Calculated properties

1. elementary step SiI3OC(CH3)(CHC(CH3)(O))* → SiI2OC(CH3)(CHC(CH3)(O))* + I* over the Co/Si-terminated CoSi2(110) slab: r²SCAN+rVV10//rev-vdW-DF2 (remark: the same calculation in rev-vdW-DF2 missed its lab check; the saddle has no imaginary mode on a rigid slab) transition-state energy relative to the gas-phase reactant -2.17 eV
2. the reaction Ru(EtCp)(dmpd)* → Ru(EtCp)* + dmpd* on Ru(10-15) precovered with 5.9 CO per nm², 1.69 nm² cell, dmpd: 2,4-dimethylpentadienyl: optB88-vdW//rev-vdW-DF2 (remark: the same calculation in rev-vdW-DF2 missed its lab check on clean surfaces' barriers; the barrier may be too high, as the path starts above the reactants' lowest state; any barrier to entering the layer is left out; only an estimate, as no saddle converged) transition-state energy relative to the gas-phase reactant -3.37 eV
3. CH3CH2I* → C2H5* + I* on Ir(111) already carrying 2.9 × 10¹⁴ CH2CHCH2/cm², slab area 1.03 × 10⁻¹⁴ cm² per cell: RPBE//rev-vdW-DF2 (remark: the program warned about an electronic state; the layer rearranges into a higher form than its reference, and a lower one may exist; any barrier to entering the layer is left out) transition-state energy relative to the gas-phase reactant 1.46 eV
4. the reaction HCOOH* → COOH* + H* on Mo(110) precovered with 3.6 PF3 per nm², 1.12 nm² cell: optB88-vdW//rev-vdW-DF2 (remark: the same calculation in rev-vdW-DF2 missed its lab check on clean surfaces' barriers; any barrier to entering the layer is left out) transition-state energy relative to the gas-phase reactant -1.38 eV
5. reaction Ni(CH2CHCH2)(Cp)* → Ni(CH2CHCH2)* + (Cp)* on Al/Ni-terminated NiAl(110) precovered with 4.3 C2H5 per nm², slab area 0.94 × 10⁻¹⁴ cm² per cell: RPBE//rev-vdW-DF2 (remark: the layer rearranges into a higher form than its reference, and a lower one may exist; a lower path, on which other bonds change too, may exist; a lower path may have been missed; only an estimate, as no saddle converged) transition-state energy relative to the gas-phase reactant 4.83 eV
6. the reaction O2* → 2 O* on Rh(111) precovered with 9.9 CO per nm², 1.01 nm² cell: RPBE//rev-vdW-DF2 (remark: any barrier to entering the layer is left out) transition-state energy relative to the gas-phase reactant 0.32 eV
7. reaction Ni(Me-amd)2* → Ni(Me-amd)* + Me-amd* on Ni/Si-terminated NiSi(111) precovered with 7.8 Ni per nm², 1.54 nm² cell, Me-amd: N,N'-dimethylacetamidinate: RPBE//rev-vdW-DF2 (remark: the saddle has no imaginary mode on a rigid slab) transition-state energy relative to the gas-phase reactant -1.57 eV, change in apparent activation energy relative to the clean surface, both measured from the gas phase 0.63 eV
8. reaction CO* → C* + O* on Al/Co-terminated CoAl(110) precovered with 6.6 AlCl per nm², slab area 0.91 × 10⁻¹⁴ cm² per cell: optB88-vdW//rev-vdW-DF2 (remark: the same calculation in rev-vdW-DF2 missed its lab check on clean surfaces' barriers; any barrier to entering the layer is left out) transition-state energy relative to the gas-phase reactant -0.01 eV
9. reaction Co(iPr-amd)2* → Co(iPr-amd)* + iPr-amd* on Co/Si-terminated CoSi(100) precovered with 1.9 N(CH3)2 per nm², 1.56 nm² cell, iPr-amd: N,N'-diisopropylacetamidinate: RPBE//rev-vdW-DF2 (remark: the barrier may be far too high, as the path may not begin at the reactant's lowest pose; the surface itself rearranges; the layer rearranges into a higher form than its reference, and a lower one may exist; only an estimate, as no saddle converged; may be bound too weakly, as this method favours another spin) transition-state energy relative to the gas-phase reactant 4.77 eV
10. MoSi2(112) surface reaction SiCl4* → SiCl3* + Cl* (tetragonal structure, Si-terminated slab, 8.1 at./nm² of preadsorbed Cl), slab area 1.24 × 10⁻¹⁴ cm² per cell: rev-vdW-DF2 (remark: this method missed its lab check on clean surfaces' barriers; the layer has a lower arrangement that the search missed; the saddle has no imaginary mode on a rigid slab; the surface itself rearranges; the layer rearranges into a higher form than its reference, and a lower one may exist; may include a further rebuilding of the surface; the saddle is mainly another motion than the bond's breaking) transition-state energy relative to the gas-phase reactant 2.12 eV, change in apparent activation energy relative to the clean surface, both measured from the gas phase 1.71 eV
11. decomposition of TiBr4* to TiBr3* + Br* over aluminum-terminated Al3Ti(110) with preadsorbed hydrogen (17.1 atoms/nm²), slab area 1.4 × 10⁻¹⁴ cm² per cell: r²SCAN+rVV10//rev-vdW-DF2 (remark: the same calculation in rev-vdW-DF2 missed its lab check on clean surfaces' barriers; the layer rearranges into a higher form than its reference, and a lower one may exist; the search may have missed a lower arrangement of the layer; any barrier to entering the layer is left out) transition-state energy relative to the gas-phase reactant -0.85 eV
12. decomposition of SiHCl3* to SiCl3* + H* over silicon-terminated TaSi2(10-12) with preadsorbed chlorine (7.9 atoms/nm²), slab area 1.53 × 10⁻¹⁴ cm² per cell: RPBE//rev-vdW-DF2 (remark: the surface itself rearranges; counts from the reactant's rearranged layer; the top may be too high, as its layer is in a higher form than the reactant's; may include a further rebuilding of the surface) transition-state energy relative to the gas-phase reactant 2.79 eV